B3PW91 predicts that CdGaSbTe [R3m] (+2.25% biaxial strain in the (0001) plane, other dimensions held) has a theoretical lowest direct band-gap energy E_dir of 0.544 eV, a strain energy per atom of 8.940 meV per atom and an average in-plane stress (tensile positive) of 2.230 GPa.
r2SCAN+SOC predicts that Rh2Cd3AuZn6 [I4mm] has a mean atomic volume of 15.8 Å³/atom.
optB88-vdW predicts that ordered Hf₀.₇₅Ti₀.₂₅Ir [Imm2, No. 44] (-1.5% biaxial strain in the (100) plane, other dimensions held) has a density of states N(E) averaged over approximately EF ± 0.2 eV of 0.687 states/eV per atom.
LDA gives Pt4S7Te [R3m] (remark: doubtful) a hole effective mass (harmonic mean over directions) of 1.168 m_e.